CeUNi2Al (Cmmm); r2SCAN (remark: the magnetic order is undecided); magnetization M: 0.46 μ_B/atom
AlHSe (Pnnm); r²SCAN+rVV10; magnetization M: 0.00 μ_B/atom
LaAuO3 (Ama2); HSE06; magnetization M: 0.00 μ_B/atom
HfNi2OsB2 (P6222); r2SCAN; magnetization M: 0.00 μ_B/atom
LiHfIrAu (F-43m); r2SCAN; magnetization M: 0.00 μ_B/atom
chromium(III) oxide (Cr2O3) (Pn-3m); r²SCAN+U; magnetization M: 0.00 μ_B/atom
Cs3Pb2F11 (I4/mmm); r2SCAN; magnetization M: 0.00 μ_B/atom
Pb2InBr5 (I4/mcm); PBE; magnetization M: 0.00 μ_B/atom
SrIrP (P-6m2); r²SCAN+rVV10; magnetization M: 0.00 μ_B/atom
PZO (PbZrO3) (Amm2); r2SCAN; magnetization M: 0.00 μ_B/atom
Ba4CaCdBi4 (I222); r²SCAN+rVV10; magnetization M: 0.00 μ_B/atom
CsCr5Te6Se2 (C2/m); PBE; magnetization M: 0.21 μ_B/atom
antifluorite rubidium telluride; r2SCAN; magnetization M: 0.00 μ_B/atom
rock-salt erbium bismuthide; r²SCAN+rVV10 (remark: 4f moments left out); magnetization M: 0.00 μ_B/atom
SrMgVN3 (P21); PBEsol; magnetization M: 0.00 μ_B/atom
RbKCl2 (R-3m); r²SCAN+rVV10; magnetization M: 0.00 μ_B/atom
Cu2Ni2PdF10 (P21/c); r²SCAN+U; magnetization M: 0.00 μ_B/atom
Y3Pt4Si4 (Immm); r2SCAN; magnetization M: 0.00 μ_B/atom
Na4GeSe4 (P-421c); PBE; magnetization M: 0.00 μ_B/atom
Ti2SeS2 (Immm); r2SCAN (remark: the magnetic order is undecided); magnetization M: 0.00 μ_B/atom
ReOF5 (P-1); r²SCAN+rVV10; magnetization M: 0.00 μ_B/atom
rock-salt PbTe (Fm-3m); r²SCAN+rVV10; magnetization M: 0.00 μ_B/atom
chalcopyrite ZnSiP2 (I-42d); LAK; magnetization M: 0.00 μ_B/atom
Zr2MnFe3 (Pmna); r2SCAN; magnetization M: 1.18 μ_B/atom